Ta at the Σ13 (320)[001] symmetric tilt grain boundary in fcc Cu, substituting for Cu 2.5 Å from the boundary plane, one solute atom per 0.69 nm²
functional: DFT-r2SCAN
remark: this method missed its lab check
segregation energy from a substitutional site in bulk Cu (negative if bound): 0.02 eV